Simulation summary

yttrium zinc antimonide (Y$_2$ZnSb$_4$) [P-4m2, No. 115]; r2SCAN; density of states within about 0.4 eV of the Fermi level: 0.275 states/eV per atom
Ca$_2$Zn$_7$Al intermetallic [P-4m2, No. 115], tantalum replacing calcium, 1 in 8; HSE06; substitution energy: 2.5 eV
cesium calcium cadmium telluride (Cs$_2$CaCd$_2$Te$_4$) [C2/m, No. 12], neutral tellurium vacancy (3-fold site), 36-atom cell, from the pure elements; PET-MAD-S 1.6 (machine-learned potential); formation energy: 2.6 eV
CdZn$_4$SeTe$_4$ (11-20) [R3m, No. 160], 6.4 Å film; LDA; electron affinity: 3.7 eV
scandium tungsten bismuth oxide (Sc$_2$WBiO$_8$) [Cmmm, No. 65], (010) facet, 3.4 Å film; r2SCAN+rVV10; work function: 5.7 eV
Al$_2$Te$_2$Se [I4$_1$md, No. 109]; mBEEF; mean electron effective mass: 0.45 electron masses
PtAuAg$_2$ intermetallic [Pmm2, No. 25], (110) facet, 6.9 Å film; MACE-MPA-0 (machine-learned potential); surface energy: 0.9 J/m²
Fe$_7$PtNi$_6$ intermetallic [P4/mmm, No. 123], cobalt replacing nickel (site 2 of 3), 16.7% Co; PBEsol+DMFT; largest lasting moment of a d shell in the paramagnet: 2.263 μB; largest instantaneous moment of a d shell: 2.613 μB
PtAg$_5$ intermetallic, thin film exposing the (10-10) face, about 13 Å thick ({11-20} on the underlying hexagonal axes), with Au for the outermost Ag; HISS (remark: doubtful); work function: 5.0 eV
PbGeP2O8 [C2/c], neutral P-on-Ge antisite, 48-atom cell; r2SCAN; net spin moment of the cell: 1 μB; largest spin moment on one atom: 0.294 μB
enargite-type copper thiophosphate, selenium replacing sulfur (site 1 of 3), 1 in 16; r2SCANh; calculated widest gap near the Fermi level: 1.972 eV; calculated gap between filled and empty levels: 1.972 eV
US₂O₉ [P-1, #2], nitrogen-on-oxygen substitution (N_O) (site 2 of 9), doped with 2.78% nitrogen; N12-SX (remark: doubtful); calculated widest gap near the Fermi level: 3.030 eV
Ti$_6$CBi$_2$ (101) [I4/mmm, No. 139], 4.8 Å film; WC; density of states within about 0.2 eV of the Fermi level: 1.269 states/eV per atom
Sr2NiGe [R3m]; optPBE-vdW; density of states within about 0.4 eV of the Fermi level: 0.858 states/eV per atom
Ag5Te2Se [C2/c], (010) surface, 13.4 Å film; r2SCAN; work function: 5.3 eV
Hf$_6$ZrC$_3$N$_4$ [C2/m, No. 12], neutral hafnium vacancy (next to 6 C), 42-atom cell; PBEsol; density of states within about 0.4 eV of the Fermi level: 0.279 states/eV per atom
fluorite protactinium dioxide (111), 12.5 Å film; r2SCAN+D4; calculated band gap: 0.0 eV
CaRhBi intermetallic [Pnma, No. 62]; PBEsol; lowest optical phonon at the zone centre (negative if imaginary): 46.21 cm⁻¹
PdPt5CoAl2 [Fmm2]; SOGGA (remark: doubtful: it includes the strain energy of another functional's geometry); formation energy: -0.5 eV per atom
MgCd$_2$Se$_2$Te (11-20) [P3m1, No. 156], 4.4 Å film; r2SCAN; electron affinity: 3.3 eV
Ba$_2$SrAu intermetallic [P4/mmm, No. 123], neutral gold interstitial, 32-atom cell, from the pure elements; PBEsol; formation energy: -1.5 eV
Sr$_3$Au$_2$Ga$_4$ intermetallic [C2/m, No. 12], (110) facet, 8.3 Å film; SCAN+rVV10; work function: 3.0 eV
Ti$_4$CoBi$_2$ intermetallic [I4/mcm, No. 140], (101) facet, 10.9 Å film; HSE06; density of states within about 0.2 eV of the Fermi level: 0.482 states/eV per atom
Mn$_4$BrClI$_{10}$ [Imm2, No. 44]; PBEsol+DMFT; calculated band gap: 0.0 eV